Simulation summary

We ran r2SCAN+rVV10 on calcium lanthanum selenide (CaLa₄Se₅) (space group #87) and found that its Ca–Se nearest-neighbor distance is 2.94 Å and its La–Se nearest-neighbor distance is 3.02 Å.

When MnGeO₃ (manganese metagermanate) (space group #51) is calculated with r2SCAN+U, the average Mn Bader charge is 1.49 e, the average Ge Bader charge is 2.52 e and the average O Bader charge is -1.33 e.